With r2SCAN+rVV10, we obtain for a neutral thallium vacancy defect (Vac$_\text{Tl}$) in IO$_3$Tl [R3m] (45-atom host supercell, chemical potentials taken from the elemental phases) (remark: doubtful: a missing or small moment may come from starting with too little spin, or none) a formation energy of 3.07 eV.

Calculations on the CoW (11$\bar{2}$0) surface [R$\bar{3}$m] (d$_{slab}$ = 6.7 Å) with GGA-PBEsol yield a surface energy of 2.91 J/m2.

With PBEsol+DMFT, we obtain for the (11-20) surface of V4InC2Sb [P-6m2] (4.6 Å film) a largest lasting moment of a d shell in the paramagnet of 0.306 μB, a largest instantaneous moment of a d shell of 1.857 μB and a mass enhancement of the quasiparticles of 1.238.

With r2SCAN+D3(BJ), we obtain for a two-dimensional structure of ordered PdTeSe$_{0.5}$S$_{0.5}$ (remark: doubtful) a work function of 6.12 eV.